Simulation summary

| Crystal | Space group | System | Functional | Remark | Result |
|---|---|---|---|---|---|
| PbVO3Cl | Pnma, No. 62 | p-type carriers | r2SCAN+SOC | - | Seebeck coefficient (1e+18 cm⁻³ doping, 600 K) 789 μV K⁻¹; Seebeck coefficient (1e+19 cm⁻³ doping, 600 K) 591 μV K⁻¹; Seebeck coefficient (1e+20 cm⁻³ doping, 600 K) 393 μV K⁻¹; Seebeck coefficient (1e+21 cm⁻³ doping, 600 K) 197 μV K⁻¹ |
| Bi2Cu2O2SeS | P4mm, No. 99 | p-type carriers | r2SCAN+SOC | The undoped crystal's own electrons and holes change the coefficient by 10 μV/K or more up to 10¹⁸ per cm³ at 300 K, up to 10¹⁹ at 600 K and up to 10²⁰ at 900 K, and the second set's often at heavier doping and lower temperature too. Those values, of which some even have their sign reversed, hang on the gap, and on giving electrons and holes the same relaxation time. r2SCAN usually makes a gap too narrow. HSE06 gives these bands a gap of 0.82 eV | Seebeck coefficient (1e+18 cm⁻³ doping, 600 K) -129 μV K⁻¹; Seebeck coefficient (1e+19 cm⁻³ doping, 600 K) 213 μV K⁻¹; Seebeck coefficient (1e+20 cm⁻³ doping, 600 K) 346 μV K⁻¹; Seebeck coefficient (1e+21 cm⁻³ doping, 600 K) 169 μV K⁻¹ |
| BaBiNbO6 (barium bismuth niobium oxide) | P-31c, No. 163 | p-type carriers | r2SCAN+SOC | The holes are so heavy that they may hop rather than move in bands, which the calculation assumes | Seebeck coefficient (1e+18 cm⁻³ doping, 600 K) 889 μV K⁻¹; Seebeck coefficient (1e+19 cm⁻³ doping, 600 K) 691 μV K⁻¹; Seebeck coefficient (1e+20 cm⁻³ doping, 600 K) 492 μV K⁻¹; Seebeck coefficient (1e+21 cm⁻³ doping, 600 K) 295 μV K⁻¹ |
| Bi(HSeO3)(SeO3) | Cmc2_1, No. 36 | p-type carriers | HSE06+SOC | - | Seebeck coefficient (1e+18 cm⁻³ doping, 600 K) 746 μV K⁻¹; Seebeck coefficient (1e+19 cm⁻³ doping, 600 K) 548 μV K⁻¹; Seebeck coefficient (1e+20 cm⁻³ doping, 600 K) 351 μV K⁻¹; Seebeck coefficient (1e+21 cm⁻³ doping, 600 K) 164 μV K⁻¹ |
| defect chalcopyrite ZnGa2Se4 | I-4 | electrons | r2SCAN+SOC | - | Seebeck coefficient (1e+18 cm⁻³ doping, 600 K) -361 μV K⁻¹; Seebeck coefficient (1e+19 cm⁻³ doping, 600 K) -177 μV K⁻¹; Seebeck coefficient (1e+20 cm⁻³ doping, 600 K) -72 μV K⁻¹ |
| CoSc7Cl12 | R-3 | electrons | HSE06+SOC | The electrons are so heavy that they may hop rather than move in bands, which the calculation assumes | Seebeck coefficient (1e+18 cm⁻³ doping, 600 K) 426 μV K⁻¹; Seebeck coefficient (1e+19 cm⁻³ doping, 600 K) 4 μV K⁻¹; Seebeck coefficient (1e+20 cm⁻³ doping, 600 K) -378 μV K⁻¹; Seebeck coefficient (1e+21 cm⁻³ doping, 600 K) -191 μV K⁻¹ |
| SrSn(PO4)2 | C2/c | electrons | HSE06+SOC | - | Seebeck coefficient (1e+18 cm⁻³ doping, 600 K) -529 μV K⁻¹; Seebeck coefficient (1e+19 cm⁻³ doping, 600 K) -332 μV K⁻¹; Seebeck coefficient (1e+20 cm⁻³ doping, 600 K) -152 μV K⁻¹; Seebeck coefficient (1e+21 cm⁻³ doping, 600 K) -44 μV K⁻¹ |
| Nb9O21(PO4) | I-4, No. 82 | p-type carriers | HSE06+SOC | - | Seebeck coefficient (1e+18 cm⁻³ doping, 600 K) 722 μV K⁻¹; Seebeck coefficient (1e+19 cm⁻³ doping, 600 K) 524 μV K⁻¹; Seebeck coefficient (1e+20 cm⁻³ doping, 600 K) 327 μV K⁻¹; Seebeck coefficient (1e+21 cm⁻³ doping, 600 K) 140 μV K⁻¹ |